Calculated properties

hexagonal NiPdSi (nickel palladium silicide) (P6̄2m, No. 189), r2SCAN-optimized geometry / DFT (r2SCAN) / (ρ₀λ)_a, constant mean free path: 21.5 ×10⁻¹⁶ Ω m² / (ρ₀λ)_c, constant mean free path: 15.8 ×10⁻¹⁶ Ω m² / ρλ product (constant mean free path, from the direction-averaged conductivity): 19.2 ×10⁻¹⁶ Ω m²
gas-phase reaction Nb(NtBu)(OiPr)3 → Nb(NtBu)H(OiPr)2 + Me2CO / ωB97M(2)//PBE0-D3(BJ) (remark: not checked against measurements) / reaction enthalpy ΔH_r at T = 298 K: 196.2 kJ/mol
CF₃* → CF₂* + F* on Ru(0001) / optB88-vdW//rev-vdW-DF2 (remark: the same calculation in rev-vdW-DF2 missed its lab check) / reaction barrier measured from the adsorbed reactant: 0.09 eV
amorphous SiO2 with 4.1 OH per nm², reaction O-H* + RuO4 → O-RuO3(OH)* at a full inhibitor layer of 1,2,4-triazole (bound by triazole + OH* → C2H2N3* + H2O; 3.4 per nm²), 1.45 nm² cell / rev-vdW-DF2//r²SCAN+rVV10 (remark: not checked against measurements; an unconfirmed saddle; one patch of a glass that a learned potential made; the slab has a lower form) / TS energy relative to separated reactants: 1.22 eV / reaction barrier from the adsorbed state: 1.60 eV / inhibitor-induced shift in transition-state energy (inhibited minus uninhibited surface, each at its best site): 0.51 eV
pseudomorphic V on Fe(100) / rev-vdW-DF2 (remark: the same calculation in r2SCAN+rVV10 missed its lab check on wetting) / per-atom energy of deposited monolayer 1 relative to the unstrained bulk metal (negative if the film wets the substrate): -0.09 eV / energy cost per atom of growing monolayer 2 from strain-free bulk metal: -0.05 eV / energy cost per atom of growing monolayer 3 from strain-free bulk metal: -0.05 eV / change in surface energy on adding the first monolayer, relative to the bulk metal: -0.18 J/m² / E_buried − E_overlayer per film atom, for the first monolayer under the top substrate layer: -0.22 eV
NiHCl* → NiCl* + H* on Ni(111) / harmonic transition-state theory on optB88-vdW//rev-vdW-DF2 (remark: the same calculation in rev-vdW-DF2 missed its lab check on barriers) / log10(k_f/s⁻¹) at 200 °C: 10.8 / log10(k_f/s⁻¹) at 300 °C: 11.2 / log10(k_f/s⁻¹) at 400 °C: 11.5 / log10(k_rev/s⁻¹) at 300 °C, per site at unit coverages: 12.5
amorphous InGaZnO4 of low density (5.53 g/cm³), O atom (bonded to 2 In and 1 Ga; 3.01 Å from the defect) at an O vacancy holding one H (charge -1; as H on metal; the missing O was bonded to 2 In, 1 Ga and 1 Zn; nearest metals Zn at 1.6 Å, In at 2.0 Å, In at 2.7 Å, Ga at 3.3 Å and Zn at 3.4 Å) / DFT (r2SCAN) (remark: not checked against measurements; a learned potential made the glass; metals trap two of the electrons, and in HSE06 such forms are almost never as stable as charge +1; includes a lasting rearrangement of the glass; without the cell's charged background, about 0.2 eV higher per unit of positive charge; with the core hole its sign may differ) / O 1s binding energy shift without final-state effects, relative to the O average in the defect-free film: 0.02 eV / initial-state chemical shift of the O 1s XPS binding energy from the same atom's defect-free value: 0.13 eV
Al at the Σ17 (410)[001] symmetric tilt grain boundary in fcc Cu, segregant areal density 1.26 nm^-2 / DFT (r2SCAN) (remark: this method missed its lab check) / impurity segregation energy at its preferred segregation site, relative to its preferred site in bulk copper (negative if bound): -0.16 eV
InAl7N8 (Cm), Gd on In's site, an ordered alloy / DD-RSH-CAM / minimum stable charge state: 0.00 e
a free-standing (-111) film of 6 cation layers cut from monoclinic (P21/c) HfO2, bare, doped with 1 Zr for Hf per 44 Å² cell, dopants in the middle layers / one-shot HSE06 on r²SCAN+rVV10 orbitals and geometries (remark: not checked against measurements) / solution energy (taking up monoclinic ZrO2 and giving off monoclinic HfO2): 0.001 eV per Zr
rhombohedral CaSi₂ (calcium silicide) (R3̄m, No. 166), Ca randomly substituted for Si, c = 6.1/100 per lattice site, or 9% relative to Si sites only, static ions, directional average / r²SCAN + Kubo-Greenwood on PBEsol geometries (remark: not checked against measurements; the true value may be far higher, owing to localization; the lattice partly rebuilt itself on relaxing; a cell changed shape, which a film might not allow) / residual resistivity ρ_0: 494 μΩ cm / concentration-normalised residual resistivity of the defects: 82 μΩ cm per % of sites
antipolar orthorhombic (Pbca) ZrO2 with Co on 9.38% of the cation sites and compensating vacancies on 4.69% of the O sites, stress-free, one quasi-random Zr29Co3O61 cell / HSE06 on r²SCAN+rVV10 geometries (remark: not checked against measurements) / shift of the highest occupied level from its position in the polar Pca2_1 phase, using anion alignment: -0.06 eV / ΔE_CBM vs polar Pca21 phase (anion alignment): -0.15 eV
the reaction SiI* → I* + Si* on Si-terminated tetragonal MoSi2(112) / r²SCAN+rVV10//rev-vdW-DF2 (remark: not checked against measurements; the surface itself rearranges) / reaction energy with each species adsorbed separately: -0.53 eV
indium gallium oxide (amorphous, 1 In per 2 Ga), Ga atom (bonded to 6 O; 3.50 Å from the defect) at an O vacancy (charge +2; the missing O was bonded to 1 In and 2 Ga; nearest metals Ga at 1.8 Å, Ga at 2.2 Å, In at 2.7 Å, Ga at 3.5 Å and Ga at 3.5 Å) / DFT (r2SCAN) (remark: not checked against measurements; a learned potential made the glass; includes a lasting rearrangement of the glass; without the cell's charged background, about 0.2 eV higher per unit of positive charge; with the core hole its sign may differ) / Ga 1s binding energy shift without final-state effects, relative to the Ga average in the defect-free film: -0.08 eV / initial-state chemical shift of the Ga 1s XPS binding energy from the same atom's defect-free value: -0.20 eV
SiH4 adsorbed on Mo(110) precovered with 5.3 Cl per nm², 1.12 nm² cell / rev-vdW-DF2 (remark: this method missed its lab check on clean surfaces; the layer rearranges into a higher form than its reference, and a lower one may exist; it may split as it lands; an adsorbed state may be short-lived) / change in adsorption energy relative to the clean surface (positive = weaker binding): 0.79 eV
CHF₃ on Ir(111) bearing a (2×2) quarter layer of O at fcc sites, molecular adsorbate, areal density 0.98 nm⁻² / r²SCAN+rVV10 / E_def(surface): 0.00 eV / energy cost of distorting the adsorbate from its free geometry to its adsorbed geometry: 0.01 eV / adsorbate-surface interaction energy E_int at the adsorbed geometry: -0.36 eV / nonlocal dispersion contribution to the adsorption energy: -0.22 eV / zero-point vibrational energy difference upon adsorption: 0.01 eV / highest harmonic wavenumber of the adsorbate: 3118 cm^-1
gas-phase dissociation Si(tBu)Cl2 → Si(tBu)Cl + Cl / CCSD(T)//ωB97X-D3(BJ) (remark: not checked against measurements) / bond dissociation energy (BDE) at 0 K: 3.38 eV
amorphous Si3N4 with 4.3 NH2 and 4.3 NH per nm², reaction N-H* + SiMe3(NMe2) → N-SiMe3* + HNMe2 (SiMe3(NMe2) = (dimethylamino)trimethylsilane), 1.16 nm² cell, gas at 10 Pa / transition-state theory on r²SCAN+rVV10 (remark: this method missed its lab check on sticking probabilities; its edge-sharing tetrahedra may be unusually reactive; one patch of a glass that a learned potential made; the slab has a lower form) / Arrhenius activation energy referenced to the adsorbed state at 250 °C: 1.34 eV / log₁₀ of the Arrhenius prefactor for the surface reaction starting from the adsorbed state, in s⁻¹, at 250 °C: 11.4 / log10 of the forward rate constant from the adsorbed state (s⁻¹) at 250 °C: -1.5 / log10 of the back-reaction rate constant in s⁻¹ at 250 °C: -3.6 / log10 of the reactive sticking probability at 250 °C: -13.5
alpha-Al₂O₃, Zr_Al-Hᵢ pair, charge 0, atom: Zr with 1 H at 1.73 Å and 6 O at 2.02 to 2.19 Å, part of the defect / PBEsol ΔSCF on r²SCAN geometries (remark: such values missed their lab check, which had only other elements) / Zr 3d core-level binding energy shift relative to substitutional Zr on the Al site in charge state +1: -1.77 eV
clean (110)-oriented RuAl surface, C atom (bonded to H, 2 C and Ru, and to Ru of the surface; one of 2 alike) of intact adsorbed RuCp2, coverage = 1.00/nm2 / r²SCAN on r²SCAN+rVV10 geometries (remark: at best metastable, as a reacted form is lower) / Bader charge on C in the ground state: -0.23 e / Q_Bader of C (final state, incl. core-hole charge): -1.22 e / core-hole-induced increase in the adsorbate's Bader electron count (overestimates CT): 0.57
B1-MgO/B1-BeO (001) superlattice, cation planes per layer: 5 and 1, stress: zero, space group: P21, axes: pseudocubic with a ≤ b / PBEsol on r²SCAN+rVV10 geometries (remark: not checked against measurements; functionals give different space groups) / mean Born effective charge Z*_aa of Mg: 1.97 e / avg. Mg Born effective charge (BEC, bb component): 1.97 e / mean magnesium Born dynamical charge along c: 1.95 e / mean Born effective charge Z*_aa of Be: 1.66 e / avg. Be Born effective charge (BEC, bb component): 1.89 e / mean beryllium Born dynamical charge along c: 2.12 e
atomic chlorine on the aluminum-terminated (100) facet of the CuAl₂ θ phase (one adatom per cell), terminated with the top layer 1.09 Å above the next ((Al)) layer, surface cell area 115 Å² / LAK + Boltzmann transport (remark: the same calculation in r2SCAN missed its lab check on pure metals; the bare face reconstructs in this cell; includes a change of the whole surface's reconstruction) / 1 − p, with p the Fuchs specularity parameter (0 for specular reflection): 0.489 / current-direction-averaged slope of film resistivity versus inverse thickness per surface, thick-film limit: 7.28 μΩ cm nm / (ρ − ρ_bulk)·d per surface of a thick film, current parallel to [001]: 6.08 μΩ cm nm / (ρ − ρ_bulk)·d per surface of a thick film, current parallel to [010]: 8.47 μΩ cm nm / diffuse-scattering cross-section of a single defect: 0.9 Å² / added resistivity × thickness versus the clean surface, scaled to one defect per nm²: 0.13 μΩ cm nm
gaseous MoFCl⁺, quartet, cation of: chlorofluoromolybdenum / B2GP-PLYP-D3(BJ)//ωB97X-D3(BJ) (remark: the doublet is spin-contaminated, so the true gap may differ much) / electronic energy of the doublet relative to the quartet: 0.51 eV
monoclinic Hf₂CoP (hafnium cobalt phosphide) (P2₁/m, No. 11), at the r2SCAN equilibrium geometry, lattice constants ordered b < a < c / r²SCAN + Boltzmann transport with a constant relaxation time (remark: this method missed its lab check on Hall coefficients for a constant mean free path) / direction-averaged ordinary low-field Hall coefficient R_H at 295 K (negative for electrons): 0.070 ×10⁻¹⁰ m³/C